Simulation summary

tetragonal rutile tin(IV) oxide, pressure: 10 GPa by PBEsol (remark: without LO-TO splitting) -> top zone-centre optical mode 793 1/cm; vs experiment: SnO2 (rutile, P42/mnm) at ambient pressure: highest zone-centre phonon = 776 cm⁻¹ (single crystal, B2g, Raman)
NiAsSe in Pmn2_1 by r2SCAN (remark: without LO-TO splitting) -> top zone-centre optical mode 256 1/cm
ZrSn2S3Se3 in P3m1, under biaxial strain of -0.5% in the (0001) plane by HSE06+D3(BJ) (remark: without LO-TO splitting) -> top zone-centre optical mode 352 1/cm
Sc2TiSiC in P4/mmm by PBEsol (remark: without LO-TO splitting) -> top zone-centre optical mode 641 1/cm